Computed values

compound & symmetry & functional & result \\
\hline
ErPtF7 & P21/c & r²SCAN & average atomic basin volume of erbium from Bader analysis 11.9 Å3; average atomic basin volume of platinum from Bader analysis 12.1 Å3; average atomic basin volume of fluorine from Bader analysis 13.6 Å3 \\
Rb$_{6}$MgCl$_{8}$ & Fm$\bar{3}$m, no. 225 & r²SCAN+rVV10 & density of states effective mass for electrons 0.52 m_e; conduction-band effective DOS at 300 K 9.3e+18 per cm³; energy separation between the two lowest conduction bands 1.63 eV; effective mass of holes 4.3 m_e; DOS effective mass m*$_{DOS}$ (holes) 13 m_e; 300 K effective density of valence-band states N$_{V}$ 1.2e+21 per cm³ \\